Computed values

K2MgCoH6 [P-3m1] by HSE06 hybrid DFT (remark: doubtful: it includes the strain energy of another functional's geometry) -> energy of formation -0.23 eV/atom
SrLa3Ag2Zn2 [Cm] by HSE06 hybrid DFT -> energy of formation -0.25 eV/atom
CdIn2SnP4 [I-42m] by r2SCAN meta-GGA -> energy of formation -0.27 eV/atom
Mg2HgZnSe3S [Cm] by DFT (PBEsol) -> energy of formation -0.84 eV/atom